HSE06 (relaxed in HSE06) run on interstitial O2 molecule in 5:1:6 amorphous In-Ga-Zn oxide (ratio In:Ga:Zn), EC − EF = 0 eV, reference: O2(g) (remark: a learned potential made the glass; not checked against measurements, and a related check on crystals missed; without dispersion) finished: standard deviation σ of ΔEf(q = 0) over sites adjoining voids = 0.25 eV, standard deviation σ of ΔEf(q = -1) over sites adjoining voids = 0.23 eV
r2SCAN run on quartz (SiO2) (#154), H–Ga complex (H_i–Ga_Si), charge 0, C1 symmetry, atom: the defect's H, with 1 O as neighbours finished: H...O separation to the closest acceptor toward which the O-H bond is directed = 2.16 Å, donor–acceptor distance d(O···O) for the closest acceptor faced by O–H = 3.14 Å, O-H···O angle to the nearest acceptor that the O-H bond points toward = 176 °
scalar-relativistic CCSD(T) run on an isolated pair of neutral Si and Ar atoms, lowest electronic state found, head-on collision, by centre-of-mass energy (remark: not checked against measurements) finished: classical turning point at 1000 eV = 0.4274 Å, classical turning point at 3000 eV = 0.262 Å
rev-vdW-DF2//r2SCAN+rVV10 run on clean (110) facet of W, reaction Hhfac → hfac* + H* (by O-H scission; Hhfac = hexafluoroacetylacetone (enol)), slab cell with a surface area of 1.13 nm² (remark: not checked against measurements) finished: reaction energy from the separated reactants to the adsorbed products, with the surface annealed = -4.47 eV
r2SCAN run on Ca and Ge co-doped wurtzite AlN (8.33% and 8.33% of cation sites, respectively), stress-free, Al40Ca4Ge4N48 SQS supercell, one configuration, monodomain (remark: the same calculation in r2SCAN+rVV10 missed its lab check) finished: piezoelectric coefficient d33 = 5.7 pm/V, piezoelectric coefficient d31 = -2.4 pm/V, piezoelectric coefficient d15 = -3.4 pm/V, d33,f of a substrate-clamped film along the c axis = 4.18 pm/V
harmonic transition-state theory on RPBE//rev-vdW-DF2 run on decomposition TiI4* → TiI3* + I* over Al-terminated γ-TiAl(110) (remark: may include the slab's own magnetism; an adsorbed state has a lower form, perhaps behind a barrier; DFT didn't follow the whole path) finished: log10(kf/s⁻¹) at 200 °C = 9.6, log10(kf/s⁻¹) at 300 °C = 10.0, log10(kf/s⁻¹) at 400 °C = 10.3
RPBE on r2SCAN geometries run on tetragonal TiAlN2 (#141), Mn_i diffusion, ordered phase of the alloy (remark: not checked against measurements) finished: activation energy for migration in three dimensions = 0.83 eV, solution energy at the highest saddle point, relative to bulk Mn = 7.81 eV
ωB97M-V/SMD//B3LYP-D4 run on aqueous cleavage of the B-O bond of B(OH)2-OSi(OH)3 (a cluster model of borosilicate glass) by water (helped by ethylenediamine), associative pathway, 3 additional explicit waters, etchant concentration 1 mol/L (remark: this method missed its lab check) finished: relative electronic energy of the pre-reactive complex (separated reactants set to zero) = -75.1 kJ/mol, Eel(TS1, B-O formation) − Eel(separated reactants) = -43.8 kJ/mol, electronic energy ΔE of the first intermediate (an adduct) with the separated reactants as zero = -50.8 kJ/mol, Eel(TS2, 2 H transfers) − Eel(separated reactants) = -38.6 kJ/mol, electronic energy ΔE of intermediate 2 (adduct) referenced to the free reactants = -95.8 kJ/mol, E_elec(TS3, B–O cleavage) − ΣE_elec(isolated reactants) = -50.5 kJ/mol
r2SCAN-D4//ωB97X-D3(BJ) run on the gas-phase dissociation RuOF2 → RuF2 + O (remark: not checked against measurements) finished: energy required to break the bond at T = 0 K = 4.46 eV
optB88-vdW//r2SCAN+rVV10 run on bare Si0.5Ge0.5(100), with buckled dimers (p(2×2)), reaction SiCl4 → SiCl3* + Cl*, 1.22 nm² cell (remark: not checked against measurements; one random arrangement of the alloy) finished: reaction energy from the separated reactants to the adsorbed products = -1.91 eV
PBEsol run on Pb-substituted m-phase HfO2 (P21/c) with a Pb cation fraction of 6.25% and a compensating O-vacancy fraction of 3.12%, cell and ions relaxed to zero stress, single Hf30Pb2O62 SQS cell finished: εr^S (static, mean) = 19.4, minimum principal value of the static relative permittivity tensor at fixed strain = 16.7, intermediate principal value of the clamped static dielectric tensor = 20.0, maximum principal static dielectric constant, strain-clamped = 21.7
HSE06 run on diamond (C), substitutional Li atom (remark: the host's gap may be too narrow) finished: ε(1+/0) − Ev = 0.92 eV, Ec − ε(1+/0) = 4.38 eV, ε(0/1−) − Ev = 2.39 eV, Ec − ε(0/1−) = 2.91 eV, ε(1−/2−) − Ev = 3.29 eV, Ec − ε(1−/2−) = 2.00 eV
r2SCAN on r2SCAN+rVV10 geometries run on free-standing rock-salt (Fm-3m) ZnO(110) slab with 7 cation layers, zero adsorbate coverage (remark: not checked against measurements; it may have no barrier to the lower form; only metastable) finished: surface energy γ (mean of both faces) = 1.77 J/m2, energy relative to bulk wurtzite (P63mc) = 608.2 meV per cation, size of the vacuum-level shift from one face to the other = 0.00 eV
PBEsol + Kubo-Greenwood run on Pd2Si (P-62m), randomly placed Pd vacancies, 5.8 per 100 lattice sites, or 9% of the Pd sites, atoms at rest, averaged over directions (remark: not checked against measurements; the extrapolation to zero broadening is over 20% unsure; part may come from the host's own distortion; a cell changed shape, which a film might not allow) finished: residual electrical resistivity = 42.3 μΩ-cm, ρ_res/c (c = defect concentration) = 7.3 μΩ cm per % of sites
harmonic transition-state theory on RPBE//rev-vdW-DF2 run on SiBrCl2* → SiBrCl* + Cl* on the Si-terminated tetragonal MoSi2(112) surface (remark: the saddle is mainly another motion than the bond's breaking) finished: log10(kf/s⁻¹) at 200 °C = 6.5, log10(kf/s⁻¹) at 300 °C = 7.4, log10(kf/s⁻¹) at 400 °C = 8.1, log10 of the backward rate constant in site⁻¹ s⁻¹ at 300 °C and unit coverages = 5.9
BEEF-vdW on rev-vdW-DF2 geometries run on clean Ru(0001) single-crystal surface, ordered monolayer of the carboxylic acid C5H10O2 (R-COOH → RCOO* + ½ H2, R = butyl), surface density 5.29 molecules per nm², 1 in each cell (remark: not checked against measurements) finished: energy change per molecule on reaction of the gas with the uncoated surface (negative if energy is released) = -1.18 eV, φ (uncoated substrate) = 5.23 eV
RPBE//r2SCAN+rVV10 run on clean β-Ga2O3(010), reaction Ga* + 3 CH3OH(g) → Ga vacancy holding 3 H + Ga(OCH3)3(g) at a top Ga atom (originally bonded to 3 O), A = 1.37 nm² per surface cell (remark: r2SCAN+rVV10 missed its lab check on which materials etch; the surface is metastable, as it has a lower form) finished: overall reaction energy per atom removed = -1.89 eV
rev-vdW-DF2//r2SCAN+rVV10 run on bare TiC(100), reaction SiMe3(NMe2) → SiMe3* + NMe2* (SiMe3(NMe2) = (dimethylamino)trimethylsilane), 1.21 nm² cell (remark: not checked against measurements) finished: reaction energy from the separated reactants to the adsorbed products, with the surface annealed = -0.93 eV
scalar-relativistic r2SCAN run on an isolated pair of neutral Ti and Tl atoms, lowest electronic state found, spin-unrestricted finished: net number of unpaired spins at a separation of 2.4 Å = 5
PBEsol run on substitutional fluorine on the oxygen site in an orthorhombic Hf0.5Zr0.5O2 capacitor with TiN(111) top and bottom electrodes, 1.4 angstrom from the electrode's outer atomic plane at interface no. 2, bonding partners 2 Hf and 3 Ti, 6.3×10¹³ per square centimetre (remark: one site in one model; the defect moves or rebonds away from this site; the oxide holds a little charge at the Fermi level; only its sign was checked against measurements) finished: electron Schottky barrier shift (positive if the effective work function rises) = 0.00 eV
TASK on r2SCAN geometries run on heavily doped Si (Fd-3m) with As substituting for 0.463% of the host atoms (2.3×10²⁰ cm⁻³), neutral dopants in a periodic supercell, undoped r2SCAN lattice parameters, without SOC (remark: not checked against measurements) finished: height of the Fermi level above the conduction band bottom for rigid-band doping of the pure crystal to the same free-electron density = 0.123 eV, density of states at the Fermi energy for a rigid-band model of the pristine host with equal electron density = 3e+21 per eV per cm³
transition-state theory on r2SCAN+rVV10 run on clean germanium (001) 2×1 surface under an equibiaxial in-plane strain of +1.5%, reaction BH3(g) → BH2* + H* (dissociative adsorption) at the two atoms of one dimer (bare Ge and bare Ge), lateral cell area of 2.64 nm² (remark: this method missed its lab check on barriers) finished: log10 of the surface reaction rate constant in s⁻¹, starting from the adsorbed state, at 300 °C = 12.0, log10 of the surface reaction rate constant in s⁻¹, starting from the adsorbed state, at 400 °C = 12.2
r2SCAN+rVV10 run on clean silicon (001) 2×1 surface under an equibiaxial in-plane strain of +1.5%, reaction Si2H6(g) → Si2H5* + H* (dissociative adsorption) at the two atoms of one dimer (bare Si and bare Si), lateral cell area of 2.44 nm² finished: ZPE correction to the activation barrier, relative to the adsorbed state = -0.02 eV, ΔZPE of the transition state relative to the separated reactants = 0.00 eV, ZPE correction to the adsorption energy of the unreacted adsorbed state = 0.02 eV, ZPE correction to the reaction energy, separated reactants → product = 0.04 eV
HSE06 on r2SCAN geometries run on amorphous In-Ga-Zn oxide (In:Ga:Zn = 3:1:1), In atom (bonded to 6 O at 2.10 to 2.44 Å), defect-free, quenched sample 1 (remark: such values missed their lab check, which had only other elements; a learned potential made the glass) finished: ¹¹⁵In quadrupolar coupling constant C_Q = 125 MHz